Simulation summary

VNbO5 (space group Pm) / DFT-PBEsol / calculated energy gap 0.95 eV
MgHg2STe2 (space group Imm2, No. 44), -1% strain applied along the [100] axis / DFT-PBEsol / d_max from Hg to its first coordination shell 2.805 Å / mean lateral strain ε_lat 0.404 %
ordered Ga0.5Al0.5As0.5Sb0.5 (space group Pmm2, No. 25) / HSE06@PBE (remark: doubtful: the step to a band edge, which was taken from another method's bands, may not hold here) / calculated direct gap Eg,dir 0.910 eV
NbCoPb (space group F-43m), +1.5% biaxial strain in the (110) plane / DFT-PBEsol / calculated direct gap Eg,dir 1.044 eV
ordered Hf0.4Zr0.6N (space group R-3m, No. 166) / DFT-PBEsol / formation energy per atom -1.98 eV per atom
Ti2ScKO6 (space group Amm2, No. 38) / r²SCAN+D3(BJ) / CBM effective mass 2.96 m0
LiTaS3 (space group Amm2) / DFT-PBEsol / formation energy per atom -0.83 eV per atom
SnAgNi2 (space group F-43m, No. 216) / DFT-PBE / formation energy per atom 0.09 eV per atom